We ran r²SCAN+U on a (0001)-oriented surface of trigonal K2MgNiSi2O7 in P312 and found that its surface formation energy is 1.1 J/m^2.
When a (010)-oriented surface of orthorhombic NaAlSe2 in Pna2_1 is calculated with r²SCAN, the surface formation energy is 0.5 J/m^2.
When a (101)-oriented surface of orthorhombic Sr2BeSb2 in Pnma is calculated with r²SCAN+rVV10, the surface formation energy is 0.7 J/m^2.
When a (130)-oriented surface of tetragonal La5Se4S4 in I-4 is calculated with r²SCAN+rVV10, the surface formation energy is 0.6 J/m^2.
When a (101)-oriented surface of tetragonal Zr2ZnGa5 in I4/mmm is calculated with r²SCAN, the surface formation energy is 0.9 J/m^2.
When a (10-14)-oriented surface of rhombohedral CaMgSe2 in R-3m is calculated with r²SCAN+rVV10, the surface formation energy is 0.5 J/m^2.
When the (211) surface of Eu3GaO in Pm-3m is calculated with r²SCAN, the surface formation energy is 0.8 J/m^2.
We ran r²SCAN on a (130)-oriented surface of orthorhombic CaMg2Zr3N6 in Fddd and found that its surface formation energy is 1.1 J/m^2.